First-principles data

DFT-r2SCAN run on Ba3 In2 O11 Zn5 [F-43m] finished: Ba 5p orbital occupancy per atom = 5.9, mean energy of the filled barium 5p states measured from the valence band edge = -11.28 eV, Zn 3d orbital occupancy per atom = 9.9, mean energy of the filled zinc 3d states measured from the valence band edge = -4.56 eV, In 5s orbital occupancy per atom = 0.6, mean energy of the filled indium 5s states measured from the valence band edge = -4.60 eV
DFT-r2SCAN run on B1 Bi1 O4 Ra1 [Pnma] finished: calculated E_g^dir (with SOC) = 3.98 eV
r²SCAN+rVV10 run on C7H7Cl2N [P2_1/c] finished: average partial charge on carbon by Bader partitioning = 0.18 e, average partial charge on hydrogen by Bader partitioning = 0.09 e, average partial charge on nitrogen by Bader partitioning = -1.29 e, average partial charge on chlorine by Bader partitioning = -0.30 e
DFT-r2SCAN run on Co4 Ge2 Sc1 Sn4 [I-42m] finished: net spin moment = 0.10 μB/atom
DFT-r2SCAN run on K3Si(NO3)F6 [P63/mmc] finished: CBM effective mass = 7.80 m_e
DFT-r2SCAN run on C1 S1 Sc4 Se2 [P2/m] finished: density of states at the Fermi energy = 0.34 per eV per atom
DFT-r2SCAN run on Cu3PSe4 (copper selenophosphate) [I-42m] finished: compression modulus = 72 GPa
DFT-r2SCAN run on Ba2 Ce1 O6 Ti1 [C2/m] finished: m* of holes at 7° from the normal to (100) = 2.5 m_e, m_h* (7° from c) = 2.7 m_e, hole effective mass along the b axis = 2.7 m_e
r²SCAN+U shifted to the HSE06 gap run on Fe1 Na1 Nd1 O6 W1 [P2_1] (remark: 4f levels left out) finished: calculated onset energy in excess of the band gap E_g = 0.07 eV, energy at which direct absorption first reaches 10 per micrometre = 2.88 eV, direct contribution to the absorption coefficient at 589 nm = 0.00 per μm, ideal solar cell efficiency η (thickness L = 0.5 μm, direct absorption) = 10.4 %
DFT-r2SCAN run on Sr5Si2N6 [C2/c] finished: Bader volume averaged over Sr sites = 18.3 Å³, Bader volume averaged over Si sites = 3.6 Å³, Bader volume averaged over N sites = 19.5 Å³
r²SCAN+rVV10 run on Ca1 S4 Sn2 [Pnma] finished: formation energy from the elements = -1.00 eV per atom
DFT-r2SCAN run on WMoNiP3 [C2/m] finished: formation energy from the elements = -0.51 eV per atom